HISS gives a (100) slab of FePt3Ga [C2/c, monoclinic] (6.5 Å slab) a density of states N(E) averaged over approximately E_F ± 0.2 eV of 0.280 states/eV per atom and a largest atomic spin magnetic moment of 3.686 Bohr magnetons.

SG4 gives a (100) slab of CaMgPd (~14 Å thick, outermost Mg replaced by Sn) (remark: doubtful) a density of states N(E) averaged over approximately E_F ± 0.2 eV of 0.469 states/eV per atom.

optB88-vdW gives a (11-20) slab of NiTe (nickel(II) telluride) [R3m, rhombohedral] (15.5 Å slab) a density of states N(E) averaged over approximately E_F ± 0.2 eV of 0.589 states/eV per atom.

r2SCAN+SOC gives ZrInSn [Cmcm, orthorhombic] a density of states N(E) averaged over approximately E_F ± 0.2 eV of 0.479 states/eV per atom.

r2SCAN+SOC predicts that ScAu2Zn2Ga [P-3m1, trigonal] has a density of states N(E) averaged over approximately E_F ± 0.2 eV of 0.338 states/eV per atom.

r2SCAN+SOC predicts that Ti3In [Pm-3m, cubic] has a density of states N(E) averaged over approximately E_F ± 0.2 eV of 1.018 states/eV per atom.

WC predicts that a (100) slab of Zr3Nb2N5 [C2/m, monoclinic] (13.8 Å slab) has a density of states N(E) averaged over approximately E_F ± 0.2 eV of 0.441 states/eV per atom.

r2SCAN gives Sr2Ag2In [C2/c, monoclinic] a density of states N(E) averaged over approximately E_F ± 0.2 eV of 0.587 states/eV per atom.